First-principles data

PBEsol on HSE06+D3(BJ) geometries run on amorphous Al₂O₃ on single-layer WSe₂, model's 32 Se atoms bonded to three W in the monolayer WSe2 in a stack (remark: atoms' shifts narrowly missed their lab check; one small model of the interface) finished: mean initial-state Se 3d binding-energy shift (relative to the mean line inside the monolayer WSe2) = 0.00 eV, lowest initial-state Se 3d binding-energy shift (relative to the mean line inside the monolayer WSe2) = -0.06 eV, highest initial-state Se 3d binding-energy shift (relative to the mean line inside the monolayer WSe2) = 0.15 eV